First-principles data

rev-vdW-DF2 predicts that H2* + F* → HF* + H* on Mo(110) predosed to 10.7 F per nm² (slab area 1.12 × 10⁻¹⁴ cm² per cell) (remark: this method missed its lab check on clean surfaces' barriers; an adsorbed state may be short-lived; the layer has a lower arrangement that the search missed) has an E_a,rev (from separately adsorbed products) of 0.72 eV.